Simulation summary

According to the study of doping limits (r2SCAN+rVV10, against HSE06's band edges), BeP2 (C2/c) has a Fermi-level limit for hole doping, measured upward from the top of the valence band of -0.66 eV and an n-type Fermi-level limit below E_C of -0.91 eV.
At the the study of doping limits (r2SCAN, against HSE06's band edges) level, ZnPt3O6 (Cmmm) shows a Fermi-level limit for hole doping, measured upward from the top of the valence band of -0.96 eV and an n-type Fermi-level limit below E_C of 0.55 eV.
According to the study of doping limits (r2SCAN, against HSE06's band edges), tetragonal SrTiO3 (I4/mcm) has a Fermi-level limit for hole doping, measured upward from the top of the valence band of 1.11 eV and an n-type Fermi-level limit below E_C of -1.24 eV.
According to the study of doping limits (r2SCAN, against HSE06's band edges), Li2MgSiTe2Se2 (Pc) has a Fermi-level limit for hole doping, measured upward from the top of the valence band of 0.90 eV, an n-type Fermi-level limit below E_C of 1.37 eV and a lower of the two doping limits, each measured into the gap from its band edge of 0.90 eV.
According to the study of doping limits (r2SCAN, against HSE06's band edges), LiSrSb (Pnma) has a Fermi-level limit for hole doping, measured upward from the top of the valence band of -0.93 eV and an n-type Fermi-level limit below E_C of -0.38 eV.
According to the study of doping limits (r2SCAN, against HSE06's band edges), jeppeite (K2Ti6O13) has a Fermi-level limit for hole doping, measured upward from the top of the valence band of 1.70 eV and an n-type Fermi-level limit below E_C of -0.26 eV.
According to the study of doping limits (r2SCAN, against HSE06's band edges), Zn4AsS2Cl (I-4) has a Fermi-level limit for hole doping, measured upward from the top of the valence band of 1.15 eV, an n-type Fermi-level limit below E_C of 1.06 eV and a lower of the two doping limits, each measured into the gap from its band edge of 1.06 eV.
According to the study of doping limits (r2SCAN, against HSE06's band edges), Ca3CdO4 (Pm-3m) has a Fermi-level limit for hole doping, measured upward from the top of the valence band of -0.22 eV and an n-type Fermi-level limit below E_C of -0.25 eV.
According to the study of doping limits (r2SCAN+rVV10, against HSE06's band edges), Li4MgSiTe4I2 (C222) has a Fermi-level limit for hole doping, measured upward from the top of the valence band of 0.59 eV, an n-type Fermi-level limit below E_C of 0.81 eV and a lower of the two doping limits, each measured into the gap from its band edge of 0.59 eV.
According to the study of doping limits (r2SCAN+rVV10, against HSE06's band edges), anti-K2NiF4-type Ca4P2O has a Fermi-level limit for hole doping, measured upward from the top of the valence band of -0.10 eV and an n-type Fermi-level limit below E_C of -0.42 eV.
According to the study of doping limits (r2SCAN+rVV10, against HSE06's band edges), BaCdZnAs2 (Cmme) has a Fermi-level limit for hole doping, measured upward from the top of the valence band of -0.90 eV and an n-type Fermi-level limit below E_C of -0.08 eV.
At the the study of doping limits (r2SCAN, against HSE06's band edges) level, Sn2GeO6 (Pbcn) shows a Fermi-level limit for hole doping, measured upward from the top of the valence band of 1.41 eV and an n-type Fermi-level limit below E_C of -1.93 eV.
According to the study of doping limits (r2SCAN+rVV10, against HSE06's band edges), ordered In0.5Ga0.5As (Pmc21) has a Fermi-level limit for hole doping, measured upward from the top of the valence band of -0.96 eV and an n-type Fermi-level limit below E_C of -0.69 eV.
According to the study of doping limits (r2SCAN+rVV10, against HSE06's band edges), RbDyS2 (R-3m) has a Fermi-level limit for hole doping, measured upward from the top of the valence band of -0.16 eV, an n-type Fermi-level limit below E_C of -0.93 eV and a larger of the n-type and p-type doping limits of -0.16 eV.
At the the study of doping limits (r2SCAN, against HSE06's band edges) level, T2-MgAl2C2 shows a Fermi-level limit for hole doping, measured upward from the top of the valence band of -0.07 eV, an n-type Fermi-level limit below E_C of 0.25 eV and a lower of the two doping limits, each measured into the gap from its band edge of -0.07 eV.
According to the study of doping limits (r2SCAN+rVV10, against HSE06's band edges), MgZnGa2Al2Te2Se6 (C2) has a Fermi-level limit for hole doping, measured upward from the top of the valence band of 0.90 eV, an n-type Fermi-level limit below E_C of 0.95 eV and a lower of the two doping limits, each measured into the gap from its band edge of 0.90 eV.
At the the study of doping limits (r2SCAN, against HSE06's band edges) level, NdYSeS2 (Pnma) shows a Fermi-level limit for hole doping, measured upward from the top of the valence band of 0.08 eV and an n-type Fermi-level limit below E_C of -1.07 eV.
At the the study of doping limits (r2SCAN, against HSE06's band edges) level, KCuTe (P63/mmc) shows a Fermi-level limit for hole doping, measured upward from the top of the valence band of -1.24 eV and an n-type Fermi-level limit below E_C of 1.16 eV.
At the the study of doping limits (r2SCAN, against HSE06's band edges) level, In2GaAs3 (P3m1) shows a Fermi-level limit for hole doping, measured upward from the top of the valence band of -0.66 eV and an n-type Fermi-level limit below E_C of -1.09 eV.
According to the study of doping limits (r2SCAN, against HSE06's band edges), Cu2PdGeO4 (C2/m) has a Fermi-level limit for hole doping, measured upward from the top of the valence band of 0.27 eV and an n-type Fermi-level limit below E_C of 0.95 eV.
At the the study of doping limits (r2SCAN, against HSE06's band edges) level, ZnMoN2 (P63/mmc) shows a Fermi-level limit for hole doping, measured upward from the top of the valence band of -0.22 eV and an n-type Fermi-level limit below E_C of 1.06 eV.
At the the study of doping limits (r2SCAN, against HSE06's band edges) level, GeSi (Pnma) shows a Fermi-level limit for hole doping, measured upward from the top of the valence band of -1.65 eV and an n-type Fermi-level limit below E_C of -0.70 eV.
At the the study of doping limits (r2SCAN, against HSE06's band edges) level, Sr2Bi2O5 (Pnma) shows a Fermi-level limit for hole doping, measured upward from the top of the valence band of 0.50 eV and an n-type Fermi-level limit below E_C of 0.17 eV.
At the the study of doping limits (r2SCAN+rVV10, against HSE06's band edges) level, Al2SbAs (Pmn21) shows a Fermi-level limit for hole doping, measured upward from the top of the valence band of -0.98 eV and an n-type Fermi-level limit below E_C of -0.22 eV.
At the the study of doping limits (r2SCAN+rVV10, against HSE06's band edges) level, ordered Mg0.5Cd0.5S (P4/mmm) shows a Fermi-level limit for hole doping, measured upward from the top of the valence band of -0.14 eV and an n-type Fermi-level limit below E_C of -0.69 eV.
According to the study of doping limits (r2SCAN+rVV10, against HSE06's band edges), Ga4SbP3 (Pmn21) has a Fermi-level limit for hole doping, measured upward from the top of the valence band of -0.99 eV and an n-type Fermi-level limit below E_C of -0.04 eV.
At the the study of doping limits (r2SCAN+rVV10, against HSE06's band edges) level, GaSiAsSe (R3m) shows a Fermi-level limit for hole doping, measured upward from the top of the valence band of -0.31 eV and an n-type Fermi-level limit below E_C of 0.40 eV.
According to the study of doping limits (r2SCAN, against HSE06's band edges), Cs2GaAlSe4 (C2/c) has a Fermi-level limit for hole doping, measured upward from the top of the valence band of -0.16 eV and an n-type Fermi-level limit below E_C of 0.27 eV.
According to the study of doping limits (r2SCAN, against HSE06's band edges), CuBS2 (Pna21) has a Fermi-level limit for hole doping, measured upward from the top of the valence band of -0.74 eV and an n-type Fermi-level limit below E_C of 1.98 eV.
At the the study of doping limits (r2SCAN+rVV10, against HSE06's band edges) level, BiSbSeS2 (Pnma) shows a Fermi-level limit for hole doping, measured upward from the top of the valence band of 0.48 eV and an n-type Fermi-level limit below E_C of 0.20 eV.
At the the study of doping limits (r2SCAN+rVV10, against HSE06's band edges) level, Ga3AsSe3 (Pc) shows a Fermi-level limit for hole doping, measured upward from the top of the valence band of 0.28 eV, an n-type Fermi-level limit below E_C of 0.27 eV and a lower of the two doping limits, each measured into the gap from its band edge of 0.27 eV.
At the the study of doping limits (r2SCAN+rVV10, against HSE06's band edges) level, ordered WSe0.25S1.75 (P63mc) shows a Fermi-level limit for hole doping, measured upward from the top of the valence band of -2.03 eV and an n-type Fermi-level limit below E_C of -1.03 eV.